Computed values

crystal & system & method & remark & result \\
\hline
hydroxylated α-Al2O3(0001), with 15.3 bridging OH per nm² & reaction O-H* + AlMe2(OiPr) → O-AlMe2* + iPrOH (first ligand exchange), calculated in a cell of 1.37 square nanometers & transition-state theory on rev-vdW-DF2//r2SCAN+rVV10 & r2SCAN+rVV10 missed its lab check on barriers; the products lie above the transition state & log_10 k(100 °C) for barrier crossing by the adsorbed reactant (k in s⁻¹) 6.6; log_10 k(200 °C) for barrier crossing by the adsorbed reactant (k in s⁻¹) 7.8; log_10 k(300 °C) for barrier crossing by the adsorbed reactant (k in s⁻¹) 8.7; log_10 k(400 °C) for barrier crossing by the adsorbed reactant (k in s⁻¹) 9.2 \\
otherwise H-covered Si(001)-2×1 & reaction SiHCl3(g) → SiHCl2* + Cl* (dissociative adsorption; SiHCl2 goes to the Si atom and Cl to the Ga atom) at the two atoms of one dimer (bare Si and bare Ga), 2.36 nm² cell & transition-state theory on HSE06-D3(BJ)//r2SCAN+rVV10 & r2SCAN+rVV10 missed its lab check on barriers & base-10 logarithm of the rate constant (s⁻¹) at 800 °C, with the adsorbed state as the initial state 9.8; base-10 logarithm of the rate constant (s⁻¹) at 1000 °C, with the adsorbed state as the initial state 10.1 \\
alpha-cristobalite SiO$_{2}$ (101) surface, single silanol coverage 4.9 /nm² & reaction O-AlMe(OiPr)* → O-AlHMe* + Me2C=O (β-hydride elimination; following O-H* + AlMe2(OiPr) → O-AlMe(OiPr)* + CH4; the grafted Al is bonded to one O and one OH of the surface), cell cross-section 1.63 nm² parallel to the surface & transition-state theory on HSE06-D3(BJ)//r2SCAN+rVV10 & not checked against measurements; a higher saddle may lie on the way; the products lie above the transition state & lg(k/s⁻¹) at 100 °C -17.6; lg(k/s⁻¹) at 200 °C -11.0; lg(k/s⁻¹) at 300 °C -6.7; lg(k/s⁻¹) at 400 °C -3.7 \\
amorphous Si$_{3}$N$_{4}$ slab bearing 4.3 NH$_{2}$ and 4.3 NH per square nanometer of surface & etch step (*N)3Si(NH2) + HF(g) + NH3(g) → (*N)3SiF + NH3(g) + NH3(g) (HF replacing NH2, with NH3 as the proton's relay), Si site, reactant r(Si-N) = 1.72, 1.75, 1.77, 1.77 Å, rupture of the 1.72 Å bond, A$_{cell}$ = 1.16 nm² & transition-state theory on r2SCAN+rVV10 & this method missed its lab check on barriers; a lower adsorbed state, with the proton already passed, may exist; a proton is already shared or passed in the adsorbed state; its edge-sharing tetrahedra may be unusually reactive; one patch of a glass that a learned potential made; one site of one small amorphous model; the surface is metastable, as it has a lower form & log10 of the forward rate constant (s⁻¹) at 25 °C, starting from the adsorbed reactant -8.1; log10 of the forward rate constant (s⁻¹) at 250 °C, starting from the adsorbed reactant 0.6; log10 of the forward rate constant (s⁻¹) at 600 °C, starting from the adsorbed reactant 5.3 \\
hydroxylated (111) surface of MgO with 13.1 bridging OH nm⁻² & reaction OH* + aniline → NHPh* + H2O (surface group's replacement), cell cross-section 0.91 nm² parallel to the surface & transition-state theory on ωB97M-V//r2SCAN+rVV10 & not checked against measurements; a lower path may exist; the product isn't quite the equation's & base-10 logarithm of the rate constant (s⁻¹) at 100 °C, with the adsorbed state as the initial state -23.8; base-10 logarithm of the rate constant (s⁻¹) at 200 °C, with the adsorbed state as the initial state -16.2; base-10 logarithm of the rate constant (s⁻¹) at 300 °C, with the adsorbed state as the initial state -11.2; base-10 logarithm of the rate constant (s⁻¹) at 400 °C, with the adsorbed state as the initial state -7.7 \\
otherwise H-covered Ge(001)-2×1 under +1.5% in-plane strain & reaction Cl* + H* → HCl(g) (recombinative desorption; both atoms leave one Ge atom) with both atoms from the first of two neighbouring top atoms that aren't dimerised (GeH-Cl and GeH-H), cell cross-section 2.64 nm² parallel to the surface & transition-state theory on RPBE//r2SCAN+rVV10 & r2SCAN+rVV10 missed its lab check on barriers & lg(k/s⁻¹) at 300 °C -0.1; lg(k/s⁻¹) at 400 °C 2.0; lg(k/s⁻¹) at 500 °C 3.5 \\
otherwise clean silicon (001)-(2×1) surface & reaction SiHCl2* → SiHCl* + Cl* (decomposition of an adsorbed fragment; the group's Cl moves to a surface Si atom that is three or more bonds from its site, and its Si atom bonds to a surface Si atom that is two bonds from its site) at the two atoms of one dimer (Si-SiHCl2 and Si-H), cell cross-section 2.36 nm² parallel to the surface & transition-state theory on HSE06-D3(BJ)//r2SCAN+rVV10 & r2SCAN+rVV10 missed its lab check on barriers; a state with two lone dangling bonds may have a lower, spin-polarized form & log10 k (s⁻¹) for barrier crossing from the initial state of the path, 400 °C 7.1; log10 k (s⁻¹) for barrier crossing from the initial state of the path, 600 °C 8.3; log10 k (s⁻¹) for barrier crossing from the initial state of the path, 800 °C 9.1; log10 k (s⁻¹) for barrier crossing from the initial state of the path, 1000 °C 9.6 \\
otherwise clean Si0.75Ge0.25(001)-2×1 & reaction Cl* + H* → HCl(g) (recombinative desorption) at the two atoms of one dimer (Si-Cl and Si-H), 2.41 nm² cell & transition-state theory on RPBE//r2SCAN+rVV10 & r2SCAN+rVV10 missed its lab check on barriers; a higher saddle may lie on the way; one random arrangement of the alloy; the products lie above the transition state; the saddle may be that of another motion; the surface rearranged as it relaxed & lg(k/s⁻¹) at 400 °C -2.6; lg(k/s⁻¹) at 600 °C 1.3; lg(k/s⁻¹) at 800 °C 3.8; lg(k/s⁻¹) at 1000 °C 5.5 \\
OH-covered bixbyite In$_{2}$O$_{3}$(111), bridging OH site density 3.4 per nm² & reaction O-InMe2* + H2O → O-InMe(OH)* + CH4 (co-reactant's ligand exchange; following O-H* + InMe3 → O-InMe2* + CH4; the grafted In is bonded to one O and one OH of the surface), cell cross-section 1.78 nm² parallel to the surface & transition-state theory on rev-vdW-DF2//r2SCAN+rVV10 & r2SCAN+rVV10 missed its lab check on barriers; a higher saddle may lie on the way; the barrier may be largely the molecule's release from another site & base-10 logarithm of the rate constant (s⁻¹) at 400 °C, with the adsorbed state as the initial state 3.6 \\
Si(110) surface with its remaining dangling bonds terminated by H & reaction Si2H6(g) → Si2H5* + H* (dissociative adsorption) at two bonded surface atoms (bare Ge and bare Ge), cell cross-section 1.25 nm² parallel to the surface & transition-state theory on r2SCAN+rVV10 & this method missed its lab check on barriers & base-10 logarithm of the rate constant (s⁻¹) at 800 °C, with the adsorbed state as the initial state 9.1; base-10 logarithm of the rate constant (s⁻¹) at 1000 °C, with the adsorbed state as the initial state 9.6 \\
hydroxylated hexagonal-phase La$_{2}$O$_{3}$ (0001) (OH coverage = 10.0 nm⁻²) & reaction O-H* + AlMe2Cl → O-AlMeCl* + CH4 (first ligand exchange), cell cross-section 1.20 nm² parallel to the surface & transition-state theory on RPBE//r2SCAN+rVV10 & r2SCAN+rVV10 missed its lab check on barriers; a higher saddle may lie on the way; a lower path may exist & base-10 logarithm of the rate constant (s⁻¹) at 100 °C, with the adsorbed state as the initial state -1.7; base-10 logarithm of the rate constant (s⁻¹) at 200 °C, with the adsorbed state as the initial state 1.2; base-10 logarithm of the rate constant (s⁻¹) at 300 °C, with the adsorbed state as the initial state 3.1; base-10 logarithm of the rate constant (s⁻¹) at 400 °C, with the adsorbed state as the initial state 4.5 \\
clean silicon (001) 2×1 surface with one carbon atom just beneath the site & reaction SiH3CH3(g) → SiH2CH3* + H* (dissociative adsorption) at the two atoms of one dimer (bare Si and bare Si), cell cross-section 2.36 nm² parallel to the surface & transition-state theory on r2SCAN+rVV10 & this method missed its lab check on barriers & base-10 logarithm of the rate constant (s⁻¹) at 800 °C, with the adsorbed state as the initial state 10.6; base-10 logarithm of the rate constant (s⁻¹) at 1000 °C, with the adsorbed state as the initial state 10.8 \\